DFT results

CaS₄Sr₃ (P4/mmm, #123), biaxial ε∥ = -1.5%, (100) plane by r2SCAN+D3(BJ)-ATM -> energy difference ΔE with respect to the unstrained lattice 4.377 meV per atom, mean in-plane stress (negative in compression) -1.825 GPa
InGa3N4 (I-42m) by r²SCAN -> length of lattice vector a 4.629 angstrom, lattice constant c 9.201 angstrom, volumetric mass density 6.401 g cm⁻³, average nearest-neighbor distance ⟨dNN⟩ 1.976 angstrom
Sn3Pt2S8Se2 (P3m1), -1.5% uniaxial strain along [11-20], other dimensions held by r2SCAN+D3(BJ) -> average nearest-neighbor distance ⟨dNN⟩ 2.504 angstrom, min. Pt–1NN distance 2.399 angstrom, longest Pt bond length in the first coordination shell 2.485 angstrom
CaCo₂SbSi (I4mm, #107), biaxial ε∥ = -2.4%, (001) plane by r²SCAN -> lowest zone-centre optic mode frequency (negative when imaginary) 159.9 cm⁻¹
GeO₈Sn₃ (Cmmm, #65) by GGA-PBEsol -> atomic volume 11.5 Å3/atom
AgPtVW (Pmmm, #47) by HSE -> calculated VBM–CBM gap 0.00 eV
Zn2Pb2BiAsSb2 (P1) by r2SCAN+rVV10 -> ΔEf 0.03 eV atom⁻¹
AsSbSiZn (Cc, #9) by r²SCAN -> mean distance between the silicon site and the 4 closest atoms 2.483 angstrom
Au₂PdZn (P4mm, #99) by GGA-PBEsol -> bulk resistivity × MFP, directional mean 10.49 10⁻¹⁶ Ω m², ρλ perpendicular to the c-axis 11.16 10⁻¹⁶ Ω m², out-of-plane (c-axis) ρλ product 9.375 10⁻¹⁶ Ω m², Poisson's ratio (Voigt–Reuss–Hill average) 0.405, longitudinal acoustic velocity (polycrystalline average) 3.738 km/s, transverse sound velocity vt of the polycrystalline aggregate 1.494 km/s
Ba2Ca2SbTe2Cl (I4/mmm) by GGA-PBEsol -> C33 55.25 GPa, C44 11.47 GPa, maximum zone-centre phonon frequency ω_max of the modelled cell 152.3 cm⁻¹, Poisson's ratio (Voigt–Reuss–Hill average) 0.249, longitudinal acoustic velocity (polycrystalline average) 3.516 km/s, transverse sound velocity vt of the polycrystalline aggregate 2.031 km/s
Nb3WO8 (Pm-3m), +0.8% uniaxial strain along [111] by SevenNet-l3i5 (machine-learned potential) -> energy difference ΔE with respect to the unstrained lattice 0.186 meV per atom, σ_uniaxial (tensile > 0) 0.702 GPa
SiSn (P63mc), -0.5% biaxial strain in the (0001) plane by LDA (remark: without LO-TO splitting) -> maximum zone-center phonon frequency (no LO-TO splitting) 362 cm⁻¹